Simulation summary

BaS<sub>6</sub>Sr<sub>5</sub> (C2/m, #12) by r²SCAN+rVV10 and r²SCAN -> strongest infrared line wavenumber 178 cm^-1, infrared intensity I<sub>IR</sub> of the strongest IR-active phonon 964 km/mol, total IR intensity 4217 km/mol, maximum polar LO phonon wavenumber 289 cm^-1
MnO<sub>4</sub>Sc<sub>2</sub> (Fd-3m, #227) by r²SCAN+U and HSE06 -> strongest infrared line wavenumber 323 cm^-1, infrared intensity I<sub>IR</sub> of the strongest IR-active phonon 4961 km/mol, total IR intensity 6403 km/mol, maximum polar LO phonon wavenumber 684 cm^-1